Simulation summary

When CuCrO4 (space group Cmcm, no. 63) (element: Cu) is calculated with PBEsol+U+V (U and V by linear response), the largest moment of an atom by PBEsol+U+V is 0.75 μB.